Calculated properties

| Compound | Space group | Case | Functional | Remark | Result |
|---|---|---|---|---|---|
| triclinic C₂₆H₁₂Se₈ | P1̄, no. 2 | keeping the C₂₆H₁₂S₈ lattice | HSE12 | - | calculated band gap 1.92 eV |
| Hf3ZrSe7Te | P3m1 | - | rev-vdW-DF2 | - | formation energy -1.29 eV/atom |
| orthorhombic MnB₂ | Pmmn, no. 59 | - | PBEsol+DMFT | - | largest lasting moment of a d shell in the paramagnet 0.410 μB; largest instantaneous moment of a d shell 1.901 μB; mass enhancement of the quasiparticles 1.525 |
| tetragonal Ga₃N₂As | I4̄m2, no. 119 | - | LDA | - | elastic Debye temperature 437.1 K |
| tetragonal Sr₂NiO₃I | P4/nmm, no. 129 | - | PET-OMat-S (machine-learned potential) | - | volume 19.7 Å³/atom |
| hexagonal TiMoS₂Te₂ | P6̄m2, no. 187 | - | r2SCAN+rVV10 | - | volume 22.3 Å³/atom |
| cubic MoMnFeAl | F4̄3m, no. 216 | - | RPA@PBEsol | doubtful: it includes the strain energy of another functional's geometry | formation energy -0.18 eV/atom |
| rhombohedral Ni₂CoGaO₆ | R3, no. 146 | biaxially strained by +2% in the (0001) plane | r2SCAN | - | net magnetic moment 0.20 μB/atom |
| CO2 | Pa-3 | - | HSE06+D3 | - | calculated smallest direct gap 8.572 eV |
| NiPt2Cu3 | Pmmm | - | EAM (force field) | - | volume 12.2 Å³/atom |
| monoclinic Fe₅Co₂Ni₅ | C2/m, no. 12 | - | HSE06 | - | calculated band gap 0.00 eV |
| monoclinic ordered Sn₀.₂₅Ge₀.₇₅O₂ | C2/m, no. 12 | uniaxial ε_[100] = +2%, ε⊥ = 0 | GLLB-SC | - | hole mass (harmonic mean over directions) 1.569 m_e |